Simulation summary

ωB97X-D3(BJ) predicts that the transition state for the protolysis reaction TaI5 + (CH3)2NNH2 → Ta(CH3N(CH3)NH)I4 + HI in the gas phase (step 2 of 2 on the singlet surface) has a H–I distance (bond formed in the reaction) of 1.76 Å and a H-I Mayer bond order (bond formed by the reaction) of 0.80.